First-principles data

- Cs₃Mo₄O₄(PO₄)₃ in P1: r²SCAN+U rms displacement at 298 K (Cs, a) 0.183 Å, rms displacement at 298 K (Cs, b) 0.185 Å, rms displacement at 298 K (Cs, c) 0.188 Å, rms displacement at 298 K (Mo, a) 0.078 Å, rms displacement at 298 K (Mo, b) 0.080 Å, rms displacement at 298 K (Mo, c) 0.078 Å
- Zn₃Se₂S in Cc: r2SCAN rms displacement at 298 K (Zn, a) 0.108 Å, rms displacement at 298 K (Zn, b) 0.107 Å, rms displacement at 298 K (Zn, c) 0.108 Å, rms displacement at 298 K (Se, a) 0.093 Å, rms displacement at 298 K (Se, b) 0.092 Å, rms displacement at 298 K (Se, c) 0.093 Å